DFT results

Within HISS+SOC, Ga2InAlO4F4 in Amm2, #38 is found to have a max. Γ phonon freq. (computed cell) of 772.6 cm-1 and an energy of mixing ΔE_mix (reference states: AlGa3O4F4 and AlIn3O4F4, both in space group P3m1) of 33.56 meV/atom.

Within DD-RSH-CAM, ZnCd2PbSe4 in Pm, #6 (+2.4% biaxial strain parallel to (001), zero out-of-plane strain) is found to have a calculated minimum direct band gap of 2.223 eV.

Within r2SCAN+SOC, L12 Ni3Pt ((110)-plane biaxial strain: -2%) is found to have a magnetic moment of 0.68 Bohr magnetons per atom. In the lab, unstrained Ni3Pt (Cu3Au type, Pm-3m) shows a saturation moment per atom of 0.415 μB (0 K, ordered state).

CsCl-type AlNi ([110], [001] shear strain component = +1.5%) was studied in PBEsol, where its DOS near EF (about ±0.2 eV) equals 0.412 states/eV per atom, its average vF equals 7.043 10⁵ m/s, its E_strained − E_unstrained equals 1.121 meV/atom and its stress in shear equals 2.019 GPa.

Within LDA, Ti3O in R-3c is found to have a DOS near EF (about ±0.4 eV) of 0.776 states/eV per atom.

ZnMg3O4 in Pmmm, #47 ((001)-plane biaxial strain: +2.4%) was studied in PBEsol, where its V/N equals 9.8 Å³ per atom.

Ga2MgSr in R3m, #160 was studied in PBEsol, where its V/N equals 25.4 Å³ per atom.

ZnBiI in Cmcm (-1.6% uniaxial strain along [001]) was studied in LDA (remark: without LO-TO splitting), where its highest Γ-point phonon frequency equals 200 cm-1.

Al4NAs2P in I-4 was studied in PBEsol, where its calculated band gap equals 0.78 eV.

O in P4_2/mnm, #136 (pressure: 3 GPa) was studied in HSE06+D3, where its maximum atom-resolved spin moment equals 0.830 μ_B.

Within PBEsol, Ag2CuCa3 in P4/mmm, #123 is found to have a DOS near EF (about ±0.2 eV) of 0.773 states/eV per atom, an isotropic shear modulus μ (Hill approximation) of 18.39 GPa, an E_Hill of 48.23 GPa, a single-crystal elastic constant C11 of 63.38 GPa, a single-crystal elastic constant C12 of 30.89 GPa and a single-crystal elastic constant C13 of 35.09 GPa.

AlLiF4 in Cmmm, #65 was studied in PET-MAD-S 1.6 (machine-learned potential), where its V/N equals 9.7 Å³ per atom.

Within r2SCAN+SOC, Sn2Pd2Ba in C2/m, #12 (uniaxially strained by +0.8% along [100]) is found to have a DOS near EF (about ±0.2 eV) of 0.519 states/eV per atom.

AlGaMgO4 in Imma, #74 was studied in DD-r2SCANH, where its calculated band gap equals 7.63 eV.

CaO2 in Cmcm was studied in HSE06, where its ΔHf equals -1.94 eV/atom. Measurements on CaO2 (CaC2 type, I4/mmm) find a formation enthalpy of -157.5 kcal/mol, or -2.277 eV/atom (298 K).

Within HSE06, Ti3C in Cmmm, #65 is found to have a DOS near EF (about ±0.2 eV) of 0.476 states/eV per atom and an average vF of 3.909 10⁵ m/s.